DFT results

With DFT-PBEsol, we obtain for orthorhombic CsNC (Amm2, orthorhombic) a computed band gap of 3.99 eV.